DFT results

## SbAlPAs (space group R3m)
PET-OMat-S (machine-learned potential) results
formation energy from the elements: -0.08 eV atom⁻¹

## Na<sub>2</sub>NbO<sub>6</sub>Ta (space group Amm2)
PBEsol results
remark: doubtful
effective mass of electrons: 2.23 mₑ

## PbCdS2 (space group R-3m)
PBEsol results
mean atomic volume: 22.6 A^3/atom

## ordered Mg<sub>0.5</sub>Zn<sub>0.5</sub>O (space group Amm2)
PBEsol results
lattice parameter along the a axis: 4.244 Å
b-axis lattice constant: 4.245 Å
c-axis length: 12.72 Å
calculated density: 5.291 g/cm^3
mean nearest-neighbour (NN) spacing: 2.110 Å
smallest separation between any zinc atom and another atom: 2.122 Å

## GaInO<sub>3</sub> (space group R3)
r2SCANh results
calculated lowest direct bandgap: 3.248 eV
experiment: GaInO3 (β-Ga2O3 type, C2/m): band gap 3.3 eV (approximate)

## BiInGa2O6 (space group R3)
PBE0 results
calculated E<sub>g</sub>: 3.61 eV

## Ge2TeS (space group P4/mmm)
PBE results
mean atomic volume: 24.0 A^3/atom

## AlAsGaSb (space group R3m)
PBE results
calculated E<sub>g</sub>: 0.28 eV